Simulation summary

LAK on r2SCAN geometries gives the nearest metal to an H on metal at interstitial H (charge -1) in amorphous indium gallium zinc oxide with an atomic ratio of In:Ga:Zn = 3:1:2 (remark: such values missed their lab check; a learned potential made the glass; some sites aren't minima in HSE06; some sites include a lasting rearrangement of the glass; most sites probably have a lower form) an average magnitude of C_Q(⁷¹Ga) over 5 such Ga sites of 17.5 MHz, a ⁷¹Ga QCC magnitude (C_Q), min. of 5 sites where the metal is Ga of 7.8 MHz, a largest magnitude of the ⁷¹Ga quadrupole coupling constant C_Q over 5 sites where the metal is Ga of 27.8 MHz and a 1σ site-to-site scatter of the unsigned ⁷¹Ga quadrupole coupling C_Q (e²qQ/h) for 5 sites where the atom in question is Ga of 7.8 MHz.

LAK on r2SCAN geometries predicts that the nearest metal to an H on metal at interstitial H (charge -1) in amorphous indium gallium zinc oxide with an atomic ratio of In:Ga:Zn = 2:1:3 (remark: such values missed their lab check; a learned potential made the glass; some sites include a lasting rearrangement of the glass; most sites probably have a lower form) has an average magnitude of C_Q(⁷¹Ga) over 5 such Ga sites of 14.8 MHz, a ⁷¹Ga QCC magnitude (C_Q), min. of 5 sites where the metal is Ga of 8.5 MHz, a largest magnitude of the ⁷¹Ga quadrupole coupling constant C_Q over 5 sites where the metal is Ga of 26.4 MHz and a 1σ site-to-site scatter of the unsigned ⁷¹Ga quadrupole coupling C_Q (e²qQ/h) for 5 sites where the atom in question is Ga of 7.2 MHz.